Simulation summary

formula, case, method, remark, thermochemical threshold energy at 0 K [eV]
gas-phase DEA reaction CHF2CF2 + e⁻ → C2F4 + H⁻, "parent molecule: 1,1,2,2-tetrafluoroethyl radical", ωB97M-V//ωB97X-D3(BJ), not checked against measurements, 1.31
the gas-phase dissociative ionization e⁻ + Te2 → Te⁺ + Te + 2 e⁻, parent molecule: ditellurium, B2GP-PLYP-D3(BJ)//ωB97X-D3(BJ), not checked against measurements, 11.33
gas-phase dissociative electron attachment e⁻ + GeCl(NMe2)2 → Ge(NMe2)2 + Cl⁻, -, r2SCAN-D4//ωB97X-D3(BJ), not checked against measurements, -1.14
gas-phase electron-impact dissociative ionization e + HfFCl2 → HfFCl⁺ + Cl + 2e, -, r2SCAN-D4//ωB97X-D3(BJ), not checked against measurements, 12.81
gas-phase dissociative ionization e⁻ + SiH3(dmae) → SiH3⁺ + dmae + 2 e⁻, dmae: 2-dimethylaminoethoxo, PBE0-D3(BJ)//ωB97X-D3(BJ), not checked against measurements, 12.61
gas-phase DEA reaction CoF(CO)2 + e⁻ → Co(CO)2 + F⁻, -, ωB97M-V//ωB97X-D3(BJ), not checked against measurements; the double hybrid and the other functionals disagree, 1.36
appearance of Cl⁺ from gaseous GeHCl2 under electron impact (co-products: GeHCl + 2 e⁻), -, r2SCAN-D4//ωB97X-D3(BJ), not checked against measurements, 15.83
the gas-phase dissociative electron attachment e⁻ + NbOBr → NbO + Br⁻, -, r2SCAN-D4//ωB97X-D3(BJ), not checked against measurements, 0.59
the gas-phase dissociative electron attachment e⁻ + HSO2 → S(O)H + O⁻, -, B2GP-PLYP-D3(BJ)//ωB97X-D3(BJ), not checked against measurements, 2.37
gas-phase dissociative electron attachment e⁻ + Mo(Me-amd)2 → Mo(Me-amd)⁻ + Me-amd, "Me-amd: N,N'-dimethylacetamidinato", ωB97M-V//ωB97X-D3(BJ), not checked against measurements; a ground state's spin is unsure, 4.38
gas-phase ion-pair formation e⁻ + MoO2Cl(OEt) → MoOCl(OEt)⁺ + O⁻ + e⁻, -, ωB97M-V//ωB97X-D3(BJ), not checked against measurements, 12.75
appearance of Cl⁺ from gaseous InCl2(OH) under electron impact (co-products: InCl(OH) + 2 e⁻), -, PBE0-D3(BJ)//ωB97X-D3(BJ), not checked against measurements, 16.61
the gas-phase dissociative electron attachment e⁻ + AcOtBu → CH3C(O)OC(CH3)2 + CH3⁻, parent molecule: tert-butyl acetate, B2GP-PLYP-D3(BJ)//ωB97X-D3(BJ), not checked against measurements, 3.68
appearance of H⁺ from gaseous CF3CH2CF3 under electron impact (co-products: CF3CHCF3 + 2 e⁻), "parent molecule: 1,1,1,3,3,3-hexafluoropropane", ωB97M-V//ωB97X-D3(BJ), -, 17.93
gas-phase ion-pair formation e⁻ + MoO(acac) → MoO⁺ + acac⁻ + e⁻, acac: acetylacetonato, PBE0-D3(BJ)//ωB97X-D3(BJ), not checked against measurements; a ground state's spin is unsure, 9.94
gas-phase dissociative electron attachment e⁻ + ZnMe(OEt) → Zn(OEt) + CH3⁻, -, CCSD(T)//ωB97X-D3(BJ), not checked against measurements, 3.24